Calculated properties

Ti at an Ru site in a-Ru50Zr50, mean of the per-site values by PBEsol on r2SCAN geometries (remark: the same calculation in r2SCAN missed its lab check; a learned potential made the glass; some hops differ from the host atom's; sites were chosen for an easy hop of the host's atom) => ΔQ relative to Ru self-diffusion (ΔEm − Eb, vacancy mechanism, Eb > 0 for attraction) 0.68 eV
ordered Hf0.5Zr0.5O2 [No. 2], As on the O site (As(O)), at the 2i position of the ordered alloy, a site surrounded by 1 Hf, 2 Zr and 1 O atoms at 2.20 Å on average by G₀W₀@r2SCAN + r2SCAN relaxation energies (remark: a charge may not be stable; the host's gap may be too narrow; not converged with the cell's size; not checked against measurements) => transition level ε(+3/+2) measured from the VBM 2.88 eV, transition level ε(+2/+1) measured from the VBM 2.80 eV